Computed values

When the H2O + Br → HBr + OH reaction with all species adsorbed on Mo(321) is calculated with rev-vdW-DF2 (remark: not checked against measurements), the reaction energy (each species adsorbed separately) is 1.01 eV.
We ran r2SCAN+rVV10//rev-vdW-DF2 on CH3C(C)C(C)CH3(ads) → CH3C(C)C(C)CH2(ads) + H(ads) on the Ru(0001) surface (remark: not checked against measurements) and found that its reaction energy (each species adsorbed separately) is -0.20 eV.
When the reaction AsH3 → AsH2* + H* on non-crystalline Al2O3 with 7.2 surface OH groups per square nanometer (simulation cell cross-section 1.11 nm²) is calculated with HSE06-D3(BJ)//r2SCAN+rVV10 (remark: not checked against measurements; one patch of a glass that a learned potential made; the slab has a lower form), the reaction energy (from the separated reactants to the adsorbed products) is 1.36 eV.
We ran rev-vdW-DF2//r2SCAN+rVV10 on the ligand transfer O* + SF4 → O-SF3* + F*, which hands F to a top Ti atom (originally bonded to 5 O) on anatase TiO2(101) without adsorbates (1.55 nm^2 surface supercell) (remark: not checked against measurements) and found that its reaction energy (from the separated reactants to the product) is -0.87 eV and its reaction energy (from the separated reactants to the product, at the best site found) is -0.95 eV.
When the reaction AlMe3 → AlC2H6* + CH3* (AlMe3 = trimethylaluminium) on non-crystalline SiO2 with 4.1 surface OH groups per square nanometer (simulation cell cross-section 1.45 nm²) is calculated with ωB97M-V//r2SCAN+rVV10 (remark: not checked against measurements; one patch of a glass that a learned potential made; the slab has a lower form), the reaction energy (from the separated reactants to the adsorbed products) is -2.67 eV.
When the reaction Ir(EtCp)(CO)* → Ir(EtCp)* + CO* on Ir(111) is calculated with rev-vdW-DF2 (remark: this method puts whole depositions too far uphill), the reaction energy (each species adsorbed separately) is -0.27 eV.
When the MoO2(NH2)Br(ad) → MoO2(HBr)(NH)(ad) step on the Mo/N termination of β-Mo2N(001) is calculated with optB88-vdW//rev-vdW-DF2 (remark: this method puts whole depositions too far uphill), the reaction energy (each species adsorbed separately) is 2.79 eV.
When the reaction Si-H* + RuO4 → Si-(RuO4·H)* on (0001)-oriented β-Si3N4 surface exposing 6.0 Si-H sites/nm² and 6.0 NH sites/nm² (simulation cell cross-section 1.50 nm²) is calculated with optB88-vdW//r2SCAN+rVV10 (remark: not checked against measurements), the reaction energy (from the separated reactants to the adsorbed products, with the surface annealed) is -2.99 eV.